Simulation summary

## Ta3Nb5N12 (space group Pm, no. 6)
PET-OMAD-S (machine-learned potential) results
remark: doubtful: the cells may differ in a second way, such as a distortion that only some of them made, so their differences needn't come from the stated change
energy of mixing from Ta2N3 and Nb2N3 in the Pnma structure: -1.775 meV/atom